1. aluminum (Al) (Fm-3m), decohesion at a (111) layer of selenium atoms substituting for aluminum, Se coverage 3.63 atoms nm⁻² or 1 per 4 primitive 1×1 cells, no net cell charge, cleavage through a 2.30 Å interlayer gap: r2SCAN (remark: not checked against measurements) relaxed cleavage energy (sum over both faces) 0.683 J m⁻²